{"compound": "As1 Ga1", "system": "rhenium on the gallium site (Re_Ga)", "method": "r²SCAN", "Bader charge of the Re atom (defect charge +1) [e]": 0.49, "Bader charge of the Re atom (defect charge 0) [e]": 0.41}
{"compound": "4H-SiC", "system": "rhenium on the silicon site (Re_Si), substitutional site 2b, coordination number 4 with C ligands, mean bond length at the site 1.89 Å", "method": "r²SCAN", "Bader charge of the Re atom (defect charge +3) [e]": 1.66, "Bader charge of the Re atom (defect charge +2) [e]": 1.55, "Bader charge of the Re atom (defect charge +1) [e]": 1.42, "Bader charge of the Re atom (defect charge 0) [e]": 1.22, "Bader charge of the Re atom (defect charge -1) [e]": 1.03}
{"compound": "α-quartz SiO2", "space_group": "P3221", "system": "Re on Si's site", "method": "r²SCAN", "Bader charge of the Re atom (defect charge +2) [e]": 2.80, "Bader charge of the Re atom (defect charge +1) [e]": 2.54, "Bader charge of the Re atom (defect charge 0) [e]": 2.10, "Bader charge of the Re atom (defect charge -1) [e]": 1.68, "Bader charge of the Re atom (defect charge -2) [e]": 1.75}
{"compound": "2H-WSe₂", "system": "rhenium on the tungsten site (Re_W)", "method": "r2SCAN+rVV10", "Bader charge of the Re atom (defect charge +1) [e]": 0.70, "Bader charge of the Re atom (defect charge 0) [e]": 0.70, "Bader charge of the Re atom (defect charge -1) [e]": 0.64}